[r²SCAN+rVV10] TiSn4O10 (P-1), (-112) surface: surface formation energy = 1.45 J m⁻²
[Boltzmann equation in r²SCAN] Na3BeAlSi2O8 (P21212): ratio of coherence conductivity κc to total lattice thermal conductivity κL at 300 K (BTE with the r2SCAN functional) = 18.00 %, average phonon linewidth-to-frequency ratio at 300 K from the Boltzmann transport equation with r2SCAN = 2.60 %, direction-averaged lattice contribution to the thermal conductivity at 300 K from Boltzmann transport theory at the r2SCAN level = 4.02 W/mK
[LDA] Heusler Ni2HfAl (Fm-3m): B0 = 187 GPa
[r²SCAN] (010) ScGe2 surface (Cmmm): workfunction = 4.65 eV
[r²SCAN] ThCo3B2 (P6/mmm), spin polarization neglected: formation enthalpy = -0.36 eV atom⁻¹
[an optimally tuned hybrid] normal spinel MgAl2O4: theoretical bandgap energy = 9.04 eV
[r²SCAN] NdZnSbO (P4/nmm): BTE-calculated LTC along the a axis at 300 K using r2SCAN = 4.13 W/mK, κ_lat,b (300 K, BTE, r2SCAN) = 4.13 W/mK, c-axis phonon thermal conductivity κph at T = 300 K (Boltzmann transport equation, r²SCAN meta-GGA) = 1.98 W/mK, MFP below which phonons contribute 50% of κ_lat at 300 K (r²SCAN, BTE) = 11.5 nm, r2SCAN-BTE orientationally averaged lattice thermal conductivity at 300 K in the isotopically pure limit = 3.44 W/mK, Γ_4ph/Γ_total of heat-carrying phonons at 300 K (r2SCAN, BTE) = 12.0 %
[HSE06] Na2HfSi2O7 (P-1), temperature: 300: lattice thermal conductivity along the c axis at 300 K (BTE, HSE06) = 2.16 W/mK
[HSE06] SmAgO2 (R-3m): lattice thermal conductivity along the most conductive direction at 300 K from the Boltzmann transport equation with HSE06 = 19.79 W/mK
[AMSET without the carriers' screening of phonons (r²SCAN's bands fitted to HSE06's, with spin-orbit coupling)] CuZn2AlTe4 (I-42m): AMSET-predicted Seebeck coefficient α at 900 K for 10¹⁹ cm⁻³ electron doping = -292 μV/K, inverse electron lifetime due to polar phonons in the impurity-free crystal at 900 K = 66.6 per ps
[r²SCAN] AuAsO4 (C2/c): BTE-calculated LTC along the a axis at 300 K using r2SCAN = 11.29 W/mK, κ_lat,b (300 K, BTE, r2SCAN) = 3.92 W/mK, c-axis phonon thermal conductivity κph at T = 300 K (Boltzmann transport equation, r²SCAN meta-GGA) = 10.34 W/mK, MFP below which phonons contribute 50% of κ_lat at 300 K (r²SCAN, BTE) = 40.3 nm, r2SCAN-BTE orientationally averaged lattice thermal conductivity at 300 K in the isotopically pure limit = 8.42 W/mK, Γ_4ph/Γ_total of heat-carrying phonons at 300 K (r2SCAN, BTE) = 28.0 %
[PBEsol] TbScTe (P4/nmm), (100) surface: surface formation energy = 1.03 J m⁻²